First-principles data

LDA run on indium aluminum fluoride (InAl₂F₉) (No. 123), under 3 GPa finished: electron effective mass = 0.68 m_0
PBE run on indium(III) fluoride (InF₃) (No. 221) finished: electron effective mass = 0.40 m_0
GLLB-SC run on Ca₅As₃H (No. 193), -1% (0001) biaxial strain finished: electron effective mass = 0.92 m_0
LDA run on ordered Na₀.₅Li₀.₅MgF₃ (No. 38), under 2.5 GPa finished: electron effective mass = 0.57 m_0